Formula  Space group  Case  Theory  Remark  Highest zone-center phonon [cm-1]
LaIr₂P₂  I4/mmm  at 6 GPa  vdW-DF2  without LO-TO splitting  371
MgHgSe₂  P4̄m2  -  PET-OMat-S (machine-learned potential)  without LO-TO splitting  265
luzonite-type In3GaAs4  P-43m  -  DFT (r2SCAN)  without LO-TO splitting  229
Ti₂SSeTe₂  P3m1  -3.6% biaxial strain in the (0001) plane  r2SCAN+rVV10  without LO-TO splitting  378
Ca3MgCu2  P4/mmm  -  hybrid DFT (HSE06)  without LO-TO splitting  196
Ta4CuIrAl4  Amm2  -  DFT (r2SCAN)  without LO-TO splitting  365
CsLi₂SbBr₆  R3̄  -  DFT (r2SCAN)  without LO-TO splitting  259
antimony sulfide bromide  C2/m  at 4 GPa  r2SCAN+D3(BJ)  without LO-TO splitting  331
VCoSi  F4̄3m  +2.4% biaxial strain in the (001) plane, other dimensions held  PET-OMat-S (machine-learned potential)  without LO-TO splitting  342
Cu₂CdSnS₂Te₂  Fmm2  at 2 GPa  DFT (LDA)  without LO-TO splitting  302
PdPt₂Bi₂  R3̄m  +2% biaxial strain in the (0001) plane, other dimensions held  hybrid DFT (HSE06)  without LO-TO splitting  153
CsPbTlCl₆  P312  +2% biaxial strain in the (11-20) plane  DFT (r2SCAN)  without LO-TO splitting  238
InTeS  Cmcm  at 4.5 GPa  PET-OMAD-S (machine-learned potential)  without LO-TO splitting  256
RuNi3Si2  P4mm  -  MACE-MPA-0 (machine-learned potential)  without LO-TO splitting  372
Cu2Co2PtNi  P4/mmm  -1% biaxial strain in the (001) plane  SevenNet-l3i5 (machine-learned potential)  without LO-TO splitting  305
InPS₃  C2/m  -  rVV10  without LO-TO splitting  408
Ti6MoWCo4  I4/mmm  -  EAM (force field)  without LO-TO splitting  296
AgBiOSe  P4/nmm  +3% biaxial strain in the (110) plane, other dimensions held  SevenNet-l3i5+D3(BJ) (machine-learned potential)  without LO-TO splitting  411
La4Zr  R-3m  at 2 GPa  PET-MAD-S 1.6 (machine-learned potential)  without LO-TO splitting  117
iron palladium  I4₁/amd  +1% biaxial strain in the (001) plane, other dimensions held  DFT (r2SCAN)  without LO-TO splitting  210
NiTaP2  P63/mmc  -  DFT (PBEsol)  without LO-TO splitting  368
Ti₃Si₄C₇  R3m  -  PET-OMat-S (machine-learned potential)  without LO-TO splitting  818
Tl₂Na₂TiTe₄  C222  on the lattice of Cs2Na2TiTe4  PET-MAD-S 1.6 (machine-learned potential)  without LO-TO splitting  279
Pd₂CuIn  P4/mmm  -  DFT (r2SCAN)  without LO-TO splitting  205